CdZn(SCN)4 (I-4) was studied in DFT (r2SCAN), where its stiffness matrix element C11 equals 29.1 GPa, its stiffness matrix element C12 equals 6.8 GPa, its stiffness matrix element C13 equals 7.0 GPa, its stiffness matrix element C33 equals 5.8 GPa, its stiffness matrix element C44 equals 5.1 GPa and its stiffness matrix element C66 equals 2.8 GPa.
orthorhombic SrCaCrF7 (#62) was studied in r2SCAN+U, where its stiffness matrix element C44 equals 26.7 GPa, its stiffness matrix element C55 equals 25.3 GPa and its stiffness matrix element C66 equals 10.9 GPa.
monoclinic zirconium pentatelluride (#8) was studied in r2SCAN+rVV10, where its stiffness matrix element C44 equals 11.5 GPa, its stiffness matrix element C55 equals 4.6 GPa, its stiffness matrix element C66 equals 24.8 GPa, its stiffness matrix element C15 equals 1.0 GPa, its stiffness matrix element C25 equals 0.0 GPa and its stiffness matrix element C35 equals 1.0 GPa.
Within DFT (r2SCAN), CoN (F-43m) is found to have a stiffness matrix element C11 of 245 GPa, a stiffness matrix element C12 of 174 GPa and a stiffness matrix element C44 of 73.6 GPa.